Q: What does G₀W₀@HSE06, with spin-orbit coupling where it matters, averaged at 300 K, over all directions give for In3PTe3 (#31) (start: HSE06, carriers: holes)?
A: The mean hole mass by G0W0 is 0.46 mₑ.

Task: estimate the G₀W₀@r²SCAN, with spin-orbit coupling where it matters, averaged at 300 K, over all directions result for LaAsO3 (#11).
Answer: mean hole mass by G0W0 1.31 mₑ

Q: What does G₀W₀@r²SCAN, with spin-orbit coupling where it matters, averaged at 300 K, over all directions give for kesterite Ag2ZnGeS4 (#82)?
A: The mean hole mass by G0W0 is 0.93 mₑ.

Q: What does G₀W₀@r²SCAN, with spin-orbit coupling where it matters, averaged at 300 K, over all directions give for Zn2SnS4 (#82) (start: r²SCAN, carriers: holes)?
A: The mean hole mass by G0W0 is 0.97 mₑ.